DFT results

1. tetragonal SrLa$_{2}$YCo [P4/mmm, no. 123]: r2SCAN number of interstitial electrons per formula unit 0.04
2. hexagonal Sc$_{4}$SnC$_{2}$As [P$\bar{6}$m2, no. 187]: r2SCAN ω$_{p}$ 4.91 eV, Fermi-surface rms average of v$_{F}$ 8.93 ×10⁵ m/s, ρ·λ 18.6 ×10⁻¹⁶ Ω m², lowest Drude plasma frequency 0.24 eV, maximum Drude plasma frequency 6.01 eV, product of resistivity and electron mean free path along the most favourable axis 12.4 ×10⁻¹⁶ Ω m²
3. PrK2Cl5 [#62]: r2SCAN+rVV10 C$_{11}$ 32.9 GPa, C$_{12}$ 17.4 GPa, C$_{13}$ 10.9 GPa, C$_{22}$ 52.5 GPa, C$_{23}$ 20.5 GPa, C$_{33}$ 39.6 GPa
4. monoclinic La$_{2}$CdRhO$_{6}$ [P2$_{1}$/c, no. 14]: r2SCAN m(Rh) 0.54 μB
5. monoclinic Rb$_{2}$Cu$_{2}$CrTe$_{4}$ [C2/m, no. 12]: r2SCAN+rVV10 modulus of the copper nuclear quadrupole coupling e²Qq/h 13.6 MHz, maximum copper nuclear quadrupole resonance (NQR) frequency 7.72 MHz, EFG V$_{zz}$ (Cr) 1.28 ×10²¹ V/m², EFG asymmetry parameter η at the Cr site 0.34, modulus of the chromium nuclear quadrupole coupling e²Qq/h 4.65 MHz, maximum chromium nuclear quadrupole resonance (NQR) frequency 2.37 MHz
6. Hf4O [Cmce]: r2SCAN mean Hf Bader volume 20.3 Å^3, mean O Bader volume 9.9 Å^3
7. cubic Cr$_{4}$SnSe$_{8}$ [F$\bar{4}$3m, no. 216]: r2SCAN average spin moment m$_{s}$ per Cr site including the moments it induces 2.97 μB
8. hexagonal Th$_{6}$PdSb$_{2}$ [P$\bar{6}$2m, no. 189]: r2SCAN+rVV10 atomic volume 29.0 Å3/atom
9. tetragonal ScMnCu$_{4}$Ga$_{2}$ [P4/mmm, no. 123]: r2SCAN (remark: metallic, and in good metals electrons carry most of the heat) ratio of bulk modulus to shear modulus 2.59, speed of longitudinal sound waves 4.96 km s⁻¹, shear wave velocity 2.50 km s⁻¹, mean sound speed 2.80 km s⁻¹, Θ$_{D}$ 349 K, minimal lattice thermal conductivity (k$_{min}$) 0.97 W/(m·K)
10. monoclinic C$_{4}$H$_{4}$N$_{2}$OS [P2$_{1}$/c, no. 14]: r2SCAN+rVV10 splitting of the top two valence bands 0.00 eV
11. orthorhombic Na$_{3}$BaSr$_{2}$Bi$_{3}$ [Amm2, no. 38]: r2SCAN+rVV10 mean atoms-in-molecules (AIM) charge on Na 0.77 e, mean atoms-in-molecules (AIM) charge on Ba 1.22 e, mean atoms-in-molecules (AIM) charge on Sr 1.37 e, mean atoms-in-molecules (AIM) charge on Bi -2.09 e
12. tetragonal Mo$_{2}$Mn$_{5}$SiB$_{2}$ [P4/mbm, no. 127]: r2SCAN calculated E$_{g}$ 0.00 eV
13. monoclinic Sc$_{6}$AgC$_{3}$ [P2$_{1}$/m, no. 11]: r2SCAN heat of formation -0.51 eV atom⁻¹
14. tetragonal RhPt$_{2}$Zn$_{4}$ [I4/mmm, no. 139]: r2SCAN Fermi-level density of states g(E$_{F}$) in the presence of SOC 0.27 per eV per atom, cohesion energy calculated with SO coupling 3.56 eV atom⁻¹
15. monoclinic La$_{6}$P$_{5}$S [C2/m, no. 12]: r2SCAN+rVV10 free-carrier plasma energy without interband screening 2.93 eV, lowest plasmon energy 0.91 eV, energy width of the transparent range above the plasmon 0.41 eV, solar absorptivity of the opaque material 68 %, visible light transmittance of a 10 nm film 50 %, spectral width of the hyperbolic regime 0.00 eV
16. tetragonal ordered Sr$_{0.5}$Ca$_{0.5}$Se [P4/nmm, no. 129]: HSE06 calculated minimum vertical gap between the valence and conduction bands 2.99 eV, bandgap calculated with spin–orbit coupling (SOC) 2.85 eV, calculated minimum direct band gap with spin-orbit coupling 2.85 eV
17. Ca3PdSn3 [C2/m]: r2SCAN mean atoms-in-molecules (AIM) charge on Ca 1.38 e, mean atoms-in-molecules (AIM) charge on Pd -1.11 e, mean atoms-in-molecules (AIM) charge on Sn -1.01 e
18. tetragonal La$_{8}$Bi$_{5}$As [I$\bar{4}$, no. 82]: r2SCAN+rVV10 magnitude of the La spin magnetic moment with spin-orbit coupling 0.20 μB, net spin moment with SOC 3.92 μB per formula unit
19. Ag5Br2F3 [C2/m]: r2SCAN hole effective mass along b 0.51 m₀, m$_{h}$* (∥ c) 5.1 m₀, effective hole mass m$_{h}$ along the reciprocal axis a* 8.6 m₀
20. orthorhombic Cs$_{2}$LiAsO$_{4}$ [Cmc2$_{1}$, no. 36]: r2SCAN hole effective mass along a 3.3 m₀, m$_{h}$* (∥ c) 13 m₀
21. tetragonal LaPdCuP$_{2}$ [I$\bar{4}$m2, no. 119]: r2SCAN dip position in the reflection spectrum 610 nm, R$_{min}$ at the reflectivity dip 45 %
22. monoclinic Eu$_{5}$O$_{4}$(SeO$_{3}$)$_{2}$I$_{3}$ [C2/m, no. 12]: r2SCAN ω$_{p}$ 0.49 eV, Fermi-surface rms average of v$_{F}$ 0.52 ×10⁵ m/s, ρ·λ 148 ×10⁻¹⁶ Ω m², lowest Drude plasma frequency 0.16 eV, maximum Drude plasma frequency 0.77 eV, product of resistivity and electron mean free path along the most favourable axis 75.2 ×10⁻¹⁶ Ω m²
23. monoclinic LiTlSnS$_{2}$ [C2/m, no. 12]: HSE06 calculated E$_{g}$ 0.92 eV
24. cubic WFe$_{4}$Ir [F$\bar{4}$3m, no. 216]: r2SCAN free-carrier plasma energy without interband screening 3.38 eV, lowest plasmon energy 18.23 eV, solar absorptivity of the opaque material 37 %, visible light transmittance of a 10 nm film 12 %, absorptive part ε$_{2}$ of the interband dielectric function averaged from 800 to 2500 nm 57